Relaxed structures from a DFT study of these cases:
- MoO2Cl2 adsorbed on a full inhibitor layer of butylphosphonic acid (bound by BuPO3H2 → PC4H10O3* + H*; 2.8 per nm²) on wurtzite CoO(0001) with 5.7 bridging OH per nm² (a model of cobalt's native oxide)
- the reaction [C4H9O3P]H* + MoO2Cl2 → [C4H9O3P]MoOCl2(OH)* at a full inhibitor layer of butylphosphonic acid (bound by BuPO3H2 → PC4H10O3* + H*; 2.8 per nm²) on wurtzite CoO(0001) with 5.7 bridging OH per nm² (a model of cobalt's native oxide)
- the reaction O-H* + MoO2Cl2 → O-MoO2Cl* + HCl at a full inhibitor layer of butylphosphonic acid (bound by BuPO3H2 → PC4H10O3* + H*; 2.8 per nm²) on wurtzite CoO(0001) with 5.7 bridging OH per nm² (a model of cobalt's native oxide)
- the reaction MoO2Cl2 → MoO2Cl* + Cl* at a full inhibitor layer of butylphosphonic acid (bound by BuPO3H2 → PC4H10O3* + H*; 2.8 per nm²) on wurtzite CoO(0001) with 5.7 bridging OH per nm² (a model of cobalt's native oxide)
- MoO2Cl2 adsorbed on a full inhibitor layer of butylphosphonic acid (bound by BuPO3H2 → PC4H10O3* + H*; 2.8 per nm²), less one molecule per cell, on wurtzite CoO(0001) with 5.7 bridging OH per nm² (a model of cobalt's native oxide)
- the reaction MoO2Cl2 → MoO2Cl* + Cl* at a full inhibitor layer of butylphosphonic acid (bound by BuPO3H2 → PC4H10O3* + H*; 2.8 per nm²), less one molecule per cell, on wurtzite CoO(0001) with 5.7 bridging OH per nm² (a model of cobalt's native oxide)
- the reaction O-H* + MoO2Cl2 → O-MoO2Cl* + HCl at a full inhibitor layer of butylphosphonic acid (bound by BuPO3H2 → PC4H10O3* + H*; 2.8 per nm²), less one molecule per cell, on wurtzite CoO(0001) with 5.7 bridging OH per nm² (a model of cobalt's native oxide)
- the reaction [C4H9O3P]* + MoO2Cl2 → Cl* + [C4H9O3P]MoO2Cl* at a full inhibitor layer of butylphosphonic acid (bound by BuPO3H2 → PC4H10O3* + H*; 2.8 per nm²), less one molecule per cell, on wurtzite CoO(0001) with 5.7 bridging OH per nm² (a model of cobalt's native oxide)

They can include metastable forms and reference structures, such as a clean host or a free molecule. Learned potentials proposed many of the starting structures, and made any amorphous part.

A slab (C16Cl2Co48H60MoO70P4), relaxed in r2SCAN+rVV10 with the first 40 atoms held:
201
Lattice="12.7368 0 0 -6.3684 11.0304 0 0 0 27.5" pbc="T T F"
H 1.754 0.906 6
H 8.122 0.905 6.001
H 0.161 3.662 6
H 6.529 3.664 6.001
H -1.429 6.42 6.001
H 4.937 6.42 6
H -3.023 9.176 6.001
H 3.343 9.177 6.001
O 1.616 0.841 6.953
O 7.983 0.842 6.953
O 4.662 0.851 7.036
O 11.029 0.853 7.035
O 0.023 3.599 6.952
O 3.07 3.609 7.035
O 6.391 3.6 6.953
O 9.437 3.61 7.036
O -1.568 6.356 6.953
O 1.477 6.366 7.035
O 4.799 6.357 6.953
O 7.845 6.368 7.035
O -3.161 9.113 6.953
O -0.115 9.124 7.035
O 3.206 9.114 6.953
O 6.253 9.125 7.036
Co -0.131 1.685 7.573
Co 6.237 1.686 7.574
Co -1.722 4.443 7.574
Co 4.645 4.444 7.574
Co -3.314 7.199 7.574
Co 3.053 7.201 7.574
Co -4.906 9.958 7.574
Co 1.461 9.959 7.574
Co 3.227 1.888 7.74
Co 9.595 1.89 7.74
Co 1.635 4.645 7.739
Co 8.002 4.647 7.74
Co 0.044 7.403 7.741
Co 6.411 7.405 7.739
Co -1.549 10.16 7.74
Co 4.818 10.162 7.739
O -0.035 1.864 9.516
O 6.351 1.866 9.53
O -1.638 4.61 9.527
O -3.264 7.34 9.539
O 3.12 7.332 9.543
O -4.797 10.133 9.524
O 4.738 4.575 9.552
O 1.538 10.103 9.553
O 9.471 1.833 9.669
O 3.131 1.86 9.682
O 1.561 4.573 9.679
O 7.928 4.574 9.685
O -0.039 7.32 9.678
O 6.324 7.311 9.682
O -1.61 10.057 9.675
O 4.698 10.069 9.663
Co 1.512 0.926 10.226
Co 4.763 0.916 10.174
Co 11.115 0.929 10.177
Co -1.674 6.428 10.246
Co 4.688 6.403 10.233
Co -3.251 9.162 10.219
Co 6.351 9.193 10.199
Co 7.878 0.895 10.266
Co -0.077 3.689 10.259
Co 6.315 3.676 10.289
Co 9.551 3.69 10.311
Co 1.552 6.412 10.344
Co 3.089 9.145 10.252
Co -0.009 9.152 10.34
Co 3.157 3.709 10.361
Co 7.932 6.407 10.352
O 4.737 0.898 12.108
O 11.088 0.899 12.106
O 6.332 9.229 12.142
O 1.533 0.912 12.189
O 7.908 0.874 12.24
O 9.572 3.629 12.249
O -0.074 3.654 12.174
O 4.707 6.397 12.202
O -1.706 6.472 12.172
O 3.163 9.116 12.225
O -3.213 9.191 12.179
O 3.142 3.72 12.337
O 6.372 3.684 12.251
O 1.53 6.386 12.273
O 7.854 6.376 12.308
O -0.02 9.113 12.297
Co -0.064 1.849 12.758
Co 3.155 1.827 12.753
Co 6.315 1.829 12.803
Co 9.535 1.801 12.831
Co 6.282 7.394 12.77
Co 1.58 10.045 12.84
Co -4.81 10.1 12.777
Co -1.617 10.106 12.807
Co 4.727 10.117 12.776
Co 4.785 4.597 12.91
Co 3.12 7.28 12.881
Co -3.264 7.36 12.851
Co -1.65 4.641 13.01
Co 8.004 4.518 13.078
Co 1.485 4.562 13.104
Co -0.1 7.256 13.056
O -0.139 5.414 14.098
O 9.578 5.222 14.425
O 3.266 1.397 14.726
O 5.792 1.736 14.724
O -0.424 1.824 14.717
O 7.812 3.279 14.746
O 5.857 7.909 14.66
O 4.975 10.487 14.71
O 9.805 1.447 14.832
O 2.69 7.261 14.801
O -4.622 10.043 14.792
O -1.579 10.447 14.792
O 1.756 10.394 14.823
H 8.692 0.169 14.943
O 1.668 3.493 14.912
O 5.224 4.781 14.888
O -3.342 7.661 14.874
H 5.83 8.843 14.942
H 7.032 2.726 14.991
H 2.372 2.807 14.995
H -0.183 5.528 15.049
O -0.651 7.987 14.965
H -0.655 8.965 15.047
H -4.07 9.256 15.022
H -4.114 10.85 15.012
H 8.617 2.839 15.073
H 0.832 2.993 15.051
H 6.147 5.077 15.11
H -1.617 7.794 15.058
P 4.639 0.877 15.243
P 11.206 0.893 15.235
H 6.489 7.38 15.221
P 8.956 6.249 15.392
H 2.141 9.719 15.408
H 4.688 5.349 15.473
O 7.449 6.108 15.459
H 1.529 5.222 16.296
P 2.813 7.149 16.286
H 0.569 6.658 16.694
O 4.156 6.583 16.782
H 0.215 10.015 16.79
C 1.499 6.122 16.92
O 2.628 8.619 16.874
C 11.324 0.841 17.022
C 4.545 1.032 17.029
H 6.645 10.529 16.972
C -3.121 6.043 17.05
H -2.058 6.307 17.063
H 0.706 1.182 17.22
H 4.275 2.081 17.194
H 10.125 3.954 17.184
H 8.4 4.273 17.276
H 10.559 0.142 17.38
H 3.687 0.434 17.354
H 11.062 1.83 17.411
H -2.05 9.246 17.449
C -0.023 0.41 17.497
H 6.624 1.322 17.497
O 6.395 8.056 17.482
C 9.378 4.636 17.609
H -3.639 6.789 17.666
C 5.796 0.691 17.838
H 3.045 8.698 17.766
C -0.148 10.255 17.792
H 0.654 3.807 18.073
C -1.244 9.273 18.188
H -0.846 8.258 18.265
Cl 5.628 4.754 18.399
H -0.484 5.091 18.429
C 1.569 5.722 18.391
Mo 5.383 7.097 18.424
H 0.71 10.131 18.46
H 2.555 5.299 18.614
C 0.494 4.686 18.711
H 5.602 0.977 18.878
H -4.622 9.868 18.913
C 0.035 0.159 18.998
H 1.448 6.598 19.037
O 4.069 8.053 18.974
C 9.418 4.592 19.132
H -1.684 9.531 19.156
H 2.157 0.524 19.261
H 8.331 2.729 19.318
H 5.677 10.411 19.258
H 10.085 2.537 19.365
H -0.275 1.063 19.537
H -2.384 5.032 19.496
H 8.613 5.226 19.516
C -4.944 10.764 19.451
C 9.259 3.181 19.678
C 0.479 4.271 20.174
H -0.307 3.541 20.373
Cl 6.598 7.128 20.379
H 1.433 3.825 20.464
H -4.92 10.536 20.518
H 9.23 3.175 20.769
H 0.305 5.132 20.823

A slab (C16Cl2Co48H60MoO70P4), relaxed in r2SCAN+rVV10 with the first 40 atoms held:
201
Lattice="12.7368 0 0 -6.3684 11.0304 0 0 0 27.5" pbc="T T F"
H 1.754 0.906 6
H 8.122 0.905 6.001
H 0.161 3.662 6
H 6.529 3.664 6.001
H -1.429 6.42 6.001
H 4.937 6.42 6
H -3.023 9.176 6.001
H 3.343 9.177 6.001
O 1.616 0.841 6.953
O 7.983 0.842 6.953
O 4.662 0.851 7.036
O 11.029 0.853 7.035
O 0.023 3.599 6.952
O 3.07 3.609 7.035
O 6.391 3.6 6.953
O 9.437 3.61 7.036
O -1.568 6.356 6.953
O 1.477 6.366 7.035
O 4.799 6.357 6.953
O 7.845 6.368 7.035
O -3.161 9.113 6.953
O -0.115 9.124 7.035
O 3.206 9.114 6.953
O 6.253 9.125 7.036
Co -0.131 1.685 7.573
Co 6.237 1.686 7.574
Co -1.722 4.443 7.574
Co 4.645 4.444 7.574
Co -3.314 7.199 7.574
Co 3.053 7.201 7.574
Co -4.906 9.958 7.574
Co 1.461 9.959 7.574
Co 3.227 1.888 7.74
Co 9.595 1.89 7.74
Co 1.635 4.645 7.739
Co 8.002 4.647 7.74
Co 0.044 7.403 7.741
Co 6.411 7.405 7.739
Co -1.549 10.16 7.74
Co 4.818 10.162 7.739
O -0.038 1.861 9.519
O 6.351 1.861 9.53
O -1.642 4.608 9.528
O -3.255 7.337 9.536
O 3.115 7.332 9.545
O -4.797 10.13 9.523
O 4.729 4.569 9.554
O 1.541 10.105 9.553
O 9.466 1.826 9.669
O 3.122 1.855 9.678
O 1.551 4.574 9.681
O 7.933 4.573 9.679
O -0.036 7.313 9.678
O 6.319 7.306 9.68
O -1.603 10.061 9.678
O 4.694 10.065 9.66
Co 1.508 0.92 10.23
Co 4.756 0.923 10.174
Co 11.11 0.922 10.178
Co 4.681 6.4 10.232
Co -3.247 9.159 10.21
Co 6.347 9.191 10.193
Co 7.876 0.891 10.277
Co -0.084 3.685 10.263
Co 6.32 3.676 10.272
Co 9.549 3.684 10.315
Co -1.67 6.423 10.256
Co 7.935 6.407 10.339
Co -0.001 9.145 10.335
Co 3.088 9.143 10.262
Co 3.144 3.701 10.357
Co 1.553 6.41 10.36
O 4.721 0.926 12.111
O 11.081 0.887 12.106
O 6.333 9.231 12.132
O 1.533 0.899 12.194
O 9.557 3.619 12.249
O -0.092 3.653 12.181
O 6.388 3.69 12.232
O 4.707 6.399 12.203
O -1.692 6.469 12.182
O 3.16 9.125 12.232
O -3.207 9.184 12.17
O 7.891 0.875 12.256
O 3.119 3.699 12.332
O 1.546 6.386 12.29
O 7.869 6.375 12.289
O -0.003 9.105 12.292
Co -0.069 1.841 12.741
Co 6.297 7.389 12.744
Co -1.604 10.112 12.741
Co 3.132 1.819 12.797
Co 6.303 1.842 12.797
Co 9.533 1.792 12.839
Co 4.78 4.58 12.839
Co -4.807 10.085 12.778
Co 4.73 10.108 12.794
Co 3.131 7.289 12.91
Co -3.255 7.355 12.852
Co 1.582 10.046 12.873
Co -1.67 4.635 13.026
Co 8 4.527 13.096
Co 1.472 4.559 13.106
Co -0.089 7.259 13.075
O -0.142 5.426 14.099
O 9.565 5.187 14.44
O 5.856 7.902 14.622
O -0.382 1.794 14.702
O 5.673 1.896 14.737
O 7.891 3.161 14.712
O -1.47 10.5 14.702
O 5.012 10.461 14.73
O 3.223 1.345 14.801
O 9.854 1.42 14.838
O 2.727 7.403 14.82
O -4.638 10.014 14.789
O 1.719 10.455 14.842
O 1.637 3.49 14.909
O 5.078 4.58 14.856
O -3.405 7.622 14.874
H 5.837 8.828 14.931
H 8.724 0.178 14.958
H 7.156 2.574 14.986
H 2.349 2.825 15.028
H 0.81 2.968 15.034
O -0.685 7.996 14.977
H -0.702 8.975 15.036
H -4.121 9.209 15.036
H -4.135 10.814 15.041
H 8.724 2.781 15.05
H 5.274 3.648 15.079
H -0.154 5.491 15.056
H -1.643 7.778 15.071
P 4.632 0.874 15.243
P 11.254 0.87 15.245
H 5.853 5.099 15.179
H 6.444 7.34 15.193
O 7.379 6.025 15.368
P 8.885 6.208 15.379
H 2 9.775 15.483
H 1.753 5.21 16.315
P 2.85 7.271 16.305
H 0.664 6.569 16.638
O 4.23 6.879 16.84
C 1.628 6.122 16.909
O 2.473 8.702 16.918
C 4.711 0.832 17.03
C 11.384 0.871 17.031
H 6.87 0.888 17.146
H 9.908 3.895 17.14
C -3.247 6.009 17.058
H -2.18 6.256 17.094
H -5.995 10.609 17.078
H 0.758 1.29 17.153
H -0.173 10.303 17.178
H 8.208 4.299 17.327
H 3.878 0.216 17.385
H 10.656 0.153 17.424
H 4.533 1.851 17.394
H 11.083 1.864 17.382
O 6.604 8.193 17.395
C 0.057 0.529 17.517
C 6.044 0.291 17.552
C 9.219 4.607 17.612
H -3.773 6.762 17.657
H 3.007 8.89 17.731
H 0.798 3.847 18.166
H -0.366 5.128 18.445
C 1.677 5.794 18.398
Mo 5.459 7.434 18.373
Cl 5.597 5.074 18.558
H 2.668 5.408 18.66
C 0.617 4.755 18.756
O 4.257 8.579 18.821
C 0.143 0.435 19.036
H 1.52 6.7 18.994
C 6.123 0.291 19.074
C 9.34 4.535 19.129
H -4.488 10.177 19.071
H 8.289 0.181 19.159
H 2.261 0.871 19.212
H 9.771 2.408 19.266
H 1.113 9.646 19.282
H 6.034 1.32 19.439
H 8.055 2.813 19.358
H -2.397 4.858 19.441
H 5.808 10.705 19.389
C 1.55 0.094 19.507
H -0.178 1.386 19.478
H -1.103 10.776 19.481
H 8.632 5.244 19.57
C 1.05 10.697 19.575
C 9.055 3.136 19.657
C 0.594 4.415 20.239
Cl 6.62 7.511 20.373
H -0.185 3.687 20.471
H 1.551 3.995 20.558
H -4.771 11.022 20.591
H 9.105 3.096 20.747
H 1.128 10.746 20.662
H 0.406 5.306 20.842

A slab (C16Co48H60O68P4), relaxed in r2SCAN+rVV10 with the first 40 atoms held:
196
Lattice="12.7368 0 0 -6.3684 11.0304 0 0 0 30" pbc="T T F"
H 1.754 0.906 6
H 8.122 0.905 6.001
H 0.161 3.662 6
H 6.529 3.664 6.001
H -1.429 6.42 6.001
H 4.937 6.42 6
H -3.023 9.176 6.001
H 3.343 9.177 6.001
O 1.616 0.841 6.953
O 7.983 0.842 6.953
O 4.662 0.851 7.036
O 11.029 0.853 7.035
O 0.023 3.599 6.952
O 3.07 3.609 7.035
O 6.391 3.6 6.953
O 9.437 3.61 7.036
O -1.568 6.356 6.953
O 1.477 6.366 7.035
O 4.799 6.357 6.953
O 7.845 6.368 7.035
O -3.161 9.113 6.953
O -0.115 9.124 7.035
O 3.206 9.114 6.953
O 6.253 9.125 7.036
Co -0.131 1.685 7.573
Co 6.237 1.686 7.574
Co -1.722 4.443 7.574
Co 4.645 4.444 7.575
Co -3.314 7.199 7.574
Co 3.053 7.201 7.575
Co -4.906 9.958 7.574
Co 1.461 9.959 7.574
Co 3.227 1.888 7.74
Co 9.595 1.89 7.74
Co 1.635 4.645 7.739
Co 8.002 4.647 7.74
Co 0.044 7.403 7.741
Co 6.411 7.405 7.74
Co -1.549 10.16 7.74
Co 4.818 10.162 7.739
O -0.042 1.864 9.52
O 6.334 1.865 9.522
O -1.628 4.61 9.526
O -3.264 7.334 9.54
O 3.12 7.338 9.544
O -4.809 10.127 9.533
O 1.537 10.104 9.546
O 4.731 4.593 9.551
O 9.488 1.83 9.669
O 3.121 1.869 9.682
O 1.559 4.582 9.682
O 7.939 4.577 9.683
O -0.029 7.314 9.678
O 6.324 7.314 9.689
O -1.631 10.06 9.671
O 4.712 10.069 9.662
Co 1.506 0.926 10.223
Co 4.748 0.918 10.177
Co 7.876 0.905 10.229
Co 11.121 0.918 10.203
Co -1.67 6.429 10.243
Co -3.261 9.154 10.226
Co 3.098 9.152 10.245
Co 6.346 9.188 10.237
Co -0.072 3.689 10.266
Co 6.313 3.684 10.256
Co 9.561 3.689 10.307
Co 4.684 6.417 10.253
Co -0.022 9.155 10.311
Co 3.156 3.719 10.363
Co 1.563 6.417 10.362
Co 7.931 6.408 10.36
O 4.705 0.885 12.11
O 11.091 0.866 12.136
O 1.528 0.906 12.191
O 7.896 0.913 12.196
O -0.048 3.649 12.184
O 9.6 3.617 12.244
O 6.388 3.668 12.205
O 4.687 6.417 12.226
O -1.686 6.463 12.167
O -3.225 9.154 12.19
O 3.16 9.153 12.208
O 6.315 9.218 12.189
O 3.151 3.733 12.339
O 1.562 6.4 12.297
O 7.847 6.366 12.319
O -0.057 9.12 12.262
Co 1.544 10.084 12.729
Co -0.068 1.842 12.763
Co 3.139 1.845 12.758
Co 6.289 1.824 12.773
Co 9.532 1.79 12.822
Co 6.276 7.374 12.807
Co -4.805 10.094 12.758
Co -1.644 10.096 12.822
Co 4.815 4.596 12.891
Co -3.25 7.321 12.877
Co 3.116 7.324 12.931
Co 4.719 10.099 12.857
Co 8.007 4.491 13.048
Co -1.625 4.633 13.008
Co -0.089 7.269 13.043
Co 1.503 4.575 13.122
O -0.125 5.435 14.103
O 9.555 5.243 14.355
O 3.254 1.435 14.73
O 5.802 1.704 14.697
O -0.477 1.808 14.71
O 7.799 3.301 14.748
O 6.062 7.908 14.734
O 9.741 1.415 14.823
O 5.355 4.744 14.8
O 2.746 7.789 14.81
O -4.6 10.023 14.801
O 1.677 10.209 14.75
O -1.636 10.45 14.808
O 4.926 10.466 14.83
O -3.231 7.658 14.914
O -0.563 8.015 14.949
H 6.303 8.827 14.929
H 6.999 2.762 14.955
H 8.58 2.783 15.022
H 2.351 2.879 15.047
O 1.638 3.549 14.951
H -0.52 8.988 15.028
H -3.985 9.277 15.008
H 2.168 9.37 14.95
H -4.135 10.859 15.01
H 2.257 10.969 14.969
H 0.81 3.039 15.071
H 6.26 5.013 15.067
H -0.111 5.548 15.056
H -1.533 7.852 15.066
P 4.622 0.891 15.231
P 11.144 0.911 15.262
H 6.668 7.284 15.263
H 4.765 5.332 15.401
P 9.072 6.243 15.426
O 7.583 6.159 15.677
P 3.193 7.378 16.228
H 4.352 9.196 16.152
O 4.04 6.159 16.333
H 1.077 6.512 16.597
H -1.737 5.821 16.79
O 3.872 8.691 16.842
H 0.2 10.054 16.765
H 9.508 3.769 16.927
C 4.555 1.099 17.014
C -2.816 5.887 16.975
C 11.249 0.992 17.051
H 0.647 1.276 17.098
H 4.324 2.161 17.148
C 1.729 7.119 17.236
H 10.987 2.017 17.333
H 6.519 10.637 17.312
H 3.679 0.545 17.368
H 1.21 8.066 17.39
H -2.118 9.376 17.352
H 10.485 0.332 17.474
H 6.644 1.341 17.475
C -0.1 0.638 17.585
C 9.381 4.609 17.62
H -2.973 6.742 17.641
C 5.802 0.731 17.819
H 8.302 4.721 17.76
C -0.184 10.284 17.762
H -0.982 8.305 18.149
C -1.329 9.338 18.106
H 2.694 5.559 18.345
H 0.218 5.204 18.375
C 1.995 6.376 18.544
H 0.65 10.122 18.453
H -1.64 4.029 18.789
H 5.618 1.016 18.861
H 9.332 2.219 19.031
C 10.04 4.27 18.952
C 0 0.808 19.097
C 0.717 5.804 19.146
H -1.772 9.585 19.076
H 2.119 1.249 19.183
H 2.488 7.04 19.262
H -0.306 1.826 19.364
H 0.022 6.614 19.395
H -4.631 10.564 19.352
H 12.023 0.134 19.583
C 1.406 0.542 19.616
H -2.706 5.156 19.597
C 9.347 3.113 19.659
H 8.31 3.366 19.892
H 1.624 4.101 20.13
C 0.969 4.942 20.374
H 9.848 2.852 20.594
H 1.461 0.639 20.701
H 0.039 4.535 20.777
H 1.452 5.516 21.167

A slab (C16Cl2Co48H60MoO70P4), relaxed in r2SCAN+rVV10 with the first 40 atoms held:
201
Lattice="12.7368 0 0 -6.3684 11.0304 0 0 0 27.5" pbc="T T F"
H 1.754 0.906 6
H 8.122 0.905 6.001
H 0.161 3.662 6
H 6.529 3.664 6.001
H -1.429 6.42 6.001
H 4.937 6.42 6
H -3.023 9.176 6.001
H 3.343 9.177 6.001
O 1.616 0.841 6.953
O 7.983 0.842 6.953
O 4.662 0.851 7.036
O 11.029 0.853 7.035
O 0.023 3.599 6.952
O 3.07 3.609 7.035
O 6.391 3.6 6.953
O 9.437 3.61 7.036
O -1.568 6.356 6.953
O 1.477 6.366 7.035
O 4.799 6.357 6.953
O 7.845 6.368 7.035
O -3.161 9.113 6.953
O -0.115 9.124 7.035
O 3.206 9.114 6.953
O 6.253 9.125 7.036
Co -0.131 1.685 7.573
Co 6.237 1.686 7.574
Co -1.722 4.443 7.574
Co 4.645 4.444 7.574
Co -3.314 7.199 7.574
Co 3.053 7.201 7.574
Co -4.906 9.958 7.574
Co 1.461 9.959 7.574
Co 3.227 1.888 7.74
Co 9.595 1.89 7.74
Co 1.635 4.645 7.739
Co 8.002 4.647 7.74
Co 0.044 7.403 7.741
Co 6.411 7.405 7.739
Co -1.549 10.16 7.74
Co 4.818 10.162 7.739
O -0.048 1.828 9.519
O 6.357 1.846 9.519
O -1.639 4.609 9.534
O 4.714 4.625 9.541
O -3.225 7.352 9.529
O -4.788 10.087 9.535
O 3.098 7.321 9.573
O 1.546 10.111 9.551
O 3.124 1.84 9.668
O 9.485 1.856 9.671
O 1.517 4.61 9.677
O 7.92 4.578 9.668
O 0.003 7.329 9.69
O 6.273 7.327 9.668
O -1.604 10.039 9.678
O 4.688 10.073 9.676
Co 1.511 0.891 10.207
Co 4.763 0.902 10.162
Co 11.092 0.927 10.239
Co -0.08 3.651 10.231
Co 6.287 3.676 10.204
Co -1.641 6.441 10.215
Co 7.912 6.443 10.238
Co 6.335 9.191 10.237
Co 7.905 0.901 10.274
Co 3.128 3.712 10.273
Co 9.531 3.701 10.327
Co 4.669 6.429 10.311
Co 3.079 9.141 10.282
Co -3.23 9.154 10.266
Co 1.556 6.418 10.443
Co 0.011 9.163 10.356
O 4.72 0.862 12.089
O 6.268 3.656 12.147
O 1.544 0.845 12.159
O 7.952 0.909 12.227
O 11.031 0.923 12.165
O -0.053 3.544 12.164
O 3.058 3.682 12.217
O 7.863 6.446 12.163
O -1.614 6.476 12.166
O -3.149 9.106 12.246
O 6.334 9.209 12.179
O 9.501 3.754 12.266
O 4.733 6.453 12.292
O 0.006 9.129 12.313
O 3.108 9.095 12.262
O 1.488 6.363 12.411
Co 3.137 1.809 12.706
Co 6.314 1.811 12.716
Co -1.597 4.604 12.745
Co -0.052 1.742 12.819
Co 4.68 4.582 12.776
Co -3.236 7.252 12.813
Co -4.755 10.046 12.761
Co 4.696 10.102 12.754
Co 7.804 4.614 12.932
Co 6.344 7.386 12.932
Co -1.576 10.097 12.85
Co 1.583 10.117 12.919
Co 9.53 1.907 13.023
Co 3.109 7.282 13.005
Co 1.443 4.512 13.079
Co -0.124 7.322 13.151
O 8.131 2.925 14.303
O 5.76 1.956 14.636
O 3.281 1.496 14.679
Cl -0.592 5.201 14.677
O 7.246 5.519 14.666
O 4.94 10.228 14.742
O -0.063 1.331 14.771
H 7.4 2.487 14.78
O 1.71 3.518 14.818
O 4.655 4.347 14.757
O -3.487 6.944 14.797
O 6.307 8.103 14.811
O -4.578 10.071 14.791
O -1.445 10.618 14.785
O 1.692 10.687 14.836
O 10.112 1.373 14.878
H 2.415 2.826 14.904
H 5.227 3.563 14.912
H 5.72 8.914 14.881
H 8.812 0.269 15.035
H 8.678 3.458 14.996
O 2.905 7.289 14.971
O 0.302 8.025 15.001
H 0.89 3.1 15.129
H 1.26 7.791 15.07
H -5.14 9.333 15.11
H -4.995 10.911 15.065
P 4.653 1.042 15.207
P 11.39 0.642 15.291
H 5.002 5.114 15.291
H 5.869 7.41 15.423
H -2.842 7.528 15.368
H -2.039 9.353 15.511
P 8.439 5.771 15.586
H 1.52 10.121 15.614
O 9.284 4.555 15.816
O -2.034 8.484 16.006
O 5.003 6.486 16.202
P 3.555 6.909 16.315
H 3.046 4.663 16.617
H 1.592 5.614 16.684
Mo -0.35 8.267 16.93
C 4.693 1.243 16.988
C 2.618 5.571 17.049
H 7.384 7.395 16.994
C 11.463 0.642 17.081
H 6.478 2.437 17.095
O 1.111 9.201 17.146
H 6.781 0.709 17.189
H 4.038 2.093 17.208
H -0.91 2.782 17.151
C 8.024 6.525 17.156
O 3.534 8.167 17.27
H 2.645 8.599 17.329
H 12.452 0.285 17.389
H 10.159 2.335 17.361
H 4.242 0.362 17.456
C 6.107 1.501 17.529
O -0.138 6.707 17.513
H 4.365 10.944 17.452
C 11.177 2.043 17.636
H 6.498 5.083 17.622
H -3.765 6.889 17.569
C 7.36 5.537 18.119
H 8.068 4.735 18.349
H 2.333 3.377 18.645
C 2.637 5.503 18.572
H 0.857 4.322 18.655
Cl -1.442 9.155 18.813
H 3.669 5.475 18.942
H 2.181 6.407 18.989
C 6.178 1.6 19.051
C 11.353 2.133 19.147
H 5.271 3.575 19.131
C 1.872 4.28 19.063
H -1.356 4.306 19.187
H 6.145 6.974 19.153
H 7.204 1.876 19.317
H -0.33 1.971 19.4
C 6.894 6.215 19.406
H 5.999 0.615 19.488
H 9.808 3.597 19.53
H 10.795 1.321 19.627
H 4.173 2.266 19.571
C 5.206 2.611 19.645
C -1.855 3.475 19.691
H -4.234 7.666 19.673
H 6.382 5.471 20.024
C 8.027 6.842 20.209
H 8.804 6.105 20.432
C 1.822 4.185 20.58
H 5.413 2.783 20.702
H -1.665 3.566 20.762
H 1.282 3.296 20.911
H 2.828 4.142 21.004
H 1.319 5.056 21.006
H 7.663 7.239 21.158
